{"compound": "reaction HCOOH* → HCO* + OH* on Ru(0001) precovered with 1.3 dmpd per nm²", "system": "1.59 nm² cell, dmpd: 2,4-dimethylpentadienyl", "method": "harmonic transition-state theory on optB88-vdW//rev-vdW-DF2", "remark": "the same calculation in rev-vdW-DF2 missed its lab check on clean surfaces' barriers; an adsorbed state may be short-lived", "log10 of the reverse rate coefficient in s⁻¹ per surface site at 300 °C, for unit coverages of the reacting species": 5.4}
{"compound": "Ir(100) surface reaction between an adsorbed hfac ligand and H2O* that produces H(hfac)* and OH*", "system": "Hhfac: hexafluoroacetylacetone (enol), hfac: hexafluoroacetylacetonate", "method": "harmonic transition-state theory on rev-vdW-DF2", "remark": "this method missed its lab check on barriers", "log10 of the reverse rate coefficient in s⁻¹ per surface site at 300 °C, for unit coverages of the reacting species": 9.0}